{"formula": "Rb2CuF4", "sg": "Cmce", "xc": "GGA-PBE", "largest site-resolved magnetic moment [μ_B]": 0.70, "saturation magnetic polarisation Js [T]": 0.09, "energy advantage of parallel spin alignment over the best alternative arrangement [meV per magnetic atom]": 0.0}
{"formula": "MnAu", "sg": "P4/mmm", "xc": "GGA-PBE", "largest site-resolved magnetic moment [μ_B]": 3.92, "saturation magnetic polarisation Js [T]": 0.00, "abs((N_↑ − N_↓)/(N_↑ + N_↓)) at EF [%]": 0.0, "energy advantage of parallel spin alignment over the best alternative arrangement [meV per magnetic atom]": -121, "lab value": "ordered moment 4.2 μB (body-centred tetragonal, c/a < 1, for Mn)"}
{"formula": "K2CuMnBr6", "sg": "P4/mbm, tetragonal", "xc": "r2SCAN+U+rVV10", "largest site-resolved magnetic moment [μ_B]": 4.45, "saturation magnetic polarisation Js [T]": 0.18, "abs((N_↑ − N_↓)/(N_↑ + N_↓)) at EF [%]": 66, "energy advantage of parallel spin alignment over the best alternative arrangement [meV per magnetic atom]": 21.2}
{"formula": "Cs2MnPdF6", "sg": "Fm-3m, cubic", "xc": "r2SCAN meta-GGA", "largest site-resolved magnetic moment [μ_B]": 4.29, "saturation magnetic polarisation Js [T]": 0.49}
{"formula": "KGd2N2", "sg": "I4/mmm, tetragonal", "xc": "r2SCAN meta-GGA", "remark": "the magnetic order is undecided", "largest site-resolved magnetic moment [μ_B]": 6.87, "saturation magnetic polarisation Js [T]": 0.00, "abs((N_↑ − N_↓)/(N_↑ + N_↓)) at EF [%]": 0.0, "energy advantage of parallel spin alignment over the best alternative arrangement [meV per magnetic atom]": -1}
{"formula": "LiMn5Sn2", "sg": "P4/mmm, tetragonal", "xc": "r2SCAN meta-GGA", "largest site-resolved magnetic moment [μ_B]": 4.05, "abs((N_↑ − N_↓)/(N_↑ + N_↓)) at EF [%]": 0.0}
{"formula": "LaFeTcO6", "sg": "P1, triclinic", "xc": "r2SCAN meta-GGA", "largest site-resolved magnetic moment [μ_B]": 3.76, "saturation magnetic polarisation Js [T]": 0.41, "abs((N_↑ − N_↓)/(N_↑ + N_↓)) at EF [%]": 100, "energy advantage of parallel spin alignment over the best alternative arrangement [meV per magnetic atom]": 111}
{"formula": "LiV3O4", "sg": "I4/mmm, tetragonal", "xc": "HSE06 hybrid DFT", "largest site-resolved magnetic moment [μ_B]": 1.99, "saturation magnetic polarisation Js [T]": 0.00, "energy advantage of parallel spin alignment over the best alternative arrangement [meV per magnetic atom]": -262}
{"formula": "UAu2Bi7", "sg": "P-3m1, trigonal", "xc": "r2SCAN meta-GGA", "largest site-resolved magnetic moment [μ_B]": 2.55, "saturation magnetic polarisation Js [T]": 0.00, "abs((N_↑ − N_↓)/(N_↑ + N_↓)) at EF [%]": 0.0, "energy advantage of parallel spin alignment over the best alternative arrangement [meV per magnetic atom]": -6}
{"formula": "Nb2OTe2", "sg": "I4/mmm", "xc": "r2SCAN+rVV10", "largest site-resolved magnetic moment [μ_B]": 0.37, "saturation magnetic polarisation Js [T]": 0.00, "abs((N_↑ − N_↓)/(N_↑ + N_↓)) at EF [%]": 0.0, "energy advantage of parallel spin alignment over the best alternative arrangement [meV per magnetic atom]": -8.6}
{"formula": "CrMnSb", "sg": "F-43m, cubic", "xc": "r2SCAN+rVV10", "largest site-resolved magnetic moment [μ_B]": 3.95, "saturation magnetic polarisation Js [T]": 0.07, "abs((N_↑ − N_↓)/(N_↑ + N_↓)) at EF [%]": 30, "energy advantage of parallel spin alignment over the best alternative arrangement [meV per magnetic atom]": -657}
{"formula": "PbLa2NiO6", "sg": "P21/c, monoclinic", "xc": "r2SCAN meta-GGA", "largest site-resolved magnetic moment [μ_B]": 1.60, "saturation magnetic polarisation Js [T]": 0.00, "energy advantage of parallel spin alignment over the best alternative arrangement [meV per magnetic atom]": -18.4}
{"formula": "LiMnWCl6", "sg": "P312, trigonal", "xc": "r2SCAN+U", "remark": "the magnetic order is undecided", "largest site-resolved magnetic moment [μ_B]": 4.49, "saturation magnetic polarisation Js [T]": 0.11, "energy advantage of parallel spin alignment over the best alternative arrangement [meV per magnetic atom]": -5}
{"formula": "CsMnInF6", "sg": "F-43m, cubic", "xc": "r2SCAN+U", "largest site-resolved magnetic moment [μ_B]": 4.31, "saturation magnetic polarisation Js [T]": 0.00, "energy advantage of parallel spin alignment over the best alternative arrangement [meV per magnetic atom]": -4}
{"formula": "MnOs", "sg": "I41/amd", "xc": "r2SCAN meta-GGA", "largest site-resolved magnetic moment [μ_B]": 3.17, "saturation magnetic polarisation Js [T]": 0.00, "abs((N_↑ − N_↓)/(N_↑ + N_↓)) at EF [%]": 0.0, "energy advantage of parallel spin alignment over the best alternative arrangement [meV per magnetic atom]": -250}
{"formula": "TaMn2B4", "sg": "Immm, orthorhombic", "xc": "GGA-PBE", "largest site-resolved magnetic moment [μ_B]": 1.86, "saturation magnetic polarisation Js [T]": 0.74, "abs((N_↑ − N_↓)/(N_↑ + N_↓)) at EF [%]": 31, "energy advantage of parallel spin alignment over the best alternative arrangement [meV per magnetic atom]": 31}